{"formula": "orthorhombic Li2NiO2", "xc": "r2SCAN+U", "hull distance [meV atom⁻¹]": 56, "mass per unit volume [g/cm^3]": 3.76}
{"formula": "BaCaNb4O12", "sg": "P4/mmm", "xc": "r2SCAN meta-GGA", "remark": "has imaginary modes; without LO-TO splitting", "maximum zone-center phonon frequency (no LO-TO splitting) [cm-1]": 932}